compound	space group	method	remark	E_form [eV per atom]	expt.
Cd3As2O8	P-1	r2SCAN+rVV10	doubtful: it includes the strain energy of another functional's geometry	-1.45	Cd3As2O8 (phase not stated): formation enthalpy -1934.3 kJ/mol (298.15 K)
Ba2SeTe	P4/mmm	HSE06 hybrid DFT	doubtful: it includes the strain energy of another functional's geometry	-2.14	-
ZnCdN4F4	C2/m	HSE06+D3(BJ)	-	-1.37	-
ordered Zr3Sn0.5Si0.5	Pm-3	SevenNet-l3i5 (machine-learned potential)	-	-0.41	-